First-principles data

compound & case & method & remark & E_rem, lowest value among the sites found, any ligands sourced from the surface [eV] \\
\hline
H-covered Ag(111) at a coverage of 20.8 H atoms/nm², starting from the clean surface & removal of one surface atom as AgH(g), 0.86 nm² surface cell & r2SCAN+rVV10 & not checked against measurements; a rebuilt layer, which a real surface needn't reach; an upper bound & 3.04 \\
Ge(110) surface with each top-layer Ge bonded to one H, after 17.7 O/nm² are adsorbed & removal of one surface atom as Ge(g), 1.36 nm² surface cell & RPBE//r2SCAN+rVV10 & not checked against measurements; a rebuilt layer, which a real surface needn't reach; an upper bound & 6.75 \\